| Crystal | Space group | Functional | Remark | Energy of mixing from Ir3Ni4 and Ir3Fe4 in the I4/mmm structure [meV/atom] |
|---|---|---|---|---|
| Ir6Fe3Ni5 | No. 38 | r2SCAN | doubtful | -49.50 |